crystal; space group; case; functional; result
TiV2C2; -; (11-20)-oriented film, about 7 Å thick, orientation given in the ordered crystal's axes, with zirconium in place of the outermost titanium; PBEsol+DMFT; "highest long-lived on-site d-electron moment in the paramagnetic (PM) phase 0.481 μ_B; largest instantaneous d-shell magnetic moment 1.897 μ_B; quasiparticle mass renormalization 1.328"
MnGa2O4; I-4; Fe substituting for Mn, 1 in 5; PBEsol+DMFT; "highest long-lived on-site d-electron moment in the paramagnetic (PM) phase 4.834 μ_B; largest instantaneous d-shell magnetic moment 4.851 μ_B"
corundum-type Ti2O3; #167; -; PBEsol+DMFT; "highest long-lived on-site d-electron moment in the paramagnetic (PM) phase 0.158 μ_B; largest instantaneous d-shell magnetic moment 1.330 μ_B; quasiparticle mass renormalization 1.358"
NaTl2CrCl6; #164; -; PBEsol+DMFT; "highest long-lived on-site d-electron moment in the paramagnetic (PM) phase 3.054 μ_B; largest instantaneous d-shell magnetic moment 3.213 μ_B"